Computed values

| Compound | Functional | H-H distance in the transition state (breaking bond) [Å] | H-I distance in the transition state (forming bond) [Å] | Magnitude of the transition state's imaginary frequency (rigid slab) [cm-1] | Net Bader charge on the adsorbate in the transition state [e] | Zero-point correction to the forward barrier [eV] |
|---|---|---|---|---|---|---|
| the reaction H2* + I* → HI* + H* on Si-terminated tetragonal MoSi2(112) | rev-vdW-DF2 | 1.10 | 1.83 | 185 | -0.53 | -0.02 |